Simulation summary

## Al4 La2 Pd3 Pt1 [No. 115]
DFT (r2SCAN) results
unscreened intraband plasma energy: 4.29 eV
smallest principal Drude plasma energy ħω_p: 2.85 eV
lowest-energy plasmon: 12.35 eV
Q_LSP (−ε′/ε″) at 633 nm: 0.56
solar absorptance of an opaque sample: 34 %
T_vis of a 10 nm film: 36 %

## B2 Ni3 O8 Pt1 [No. 12]
r2SCAN+U results
C46: -6.5 GPa